Calculated properties

We ran DSH on TaAsO5 (P4/nmm) (-1.2% uniaxial strain along [110]) and found that its calculated smallest direct gap is 7.511 eV.
We ran EV93 on SnZnTe₂ (R3m) and found that its calculated smallest direct gap is 0.557 eV.
We ran r2SCAN0 on Cd₅MgSSe₅ (R3) and found that its calculated smallest direct gap is 2.991 eV.
We ran hybrid DFT (HSE06) on Al₂CS (I4̄2d) and found that its calculated smallest direct gap is 2.531 eV.
When Sr₂La₂O₂Te₃ (C2/m) is calculated with DFT (r2SCAN), the calculated smallest direct gap is 1.798 eV.
We ran hybrid DFT (HSE06) on monoclinic AgCNS (pressurized to 4 GPa) and found that its calculated smallest direct gap is 3.385 eV.
We ran hybrid DFT (HSE06) on Cs₂PbCl₃I (I4mm) and found that its calculated smallest direct gap is 3.323 eV.
When AsNO (I2₁2₁2₁) is calculated with hybrid DFT (HSE06), the calculated smallest direct gap is 4.636 eV.
When Sr₃SeTe₂ (P3̄m1) is calculated with TASK, the calculated smallest direct gap is 3.699 eV.
When CaAl₂O₄ (P2₁/m) (under uniaxial strain of +2.4% in the [100] direction, other dimensions fixed) is calculated with hybrid DFT (HSE06), the calculated smallest direct gap is 6.803 eV.
We ran r2SCAN0 on 2H-SiC (P6₃mc) ((112̄0) biaxial strain, ε = +1.6%) and found that its calculated smallest direct gap is 6.089 eV. In the lab, unstrained SiC (3C, F-43m) shows a smallest direct gap of 6.0 eV (298 K).
When BaSrCaAs₂ (Cmc2₁) is calculated with hybrid DFT (HSE06), the calculated smallest direct gap is 1.891 eV.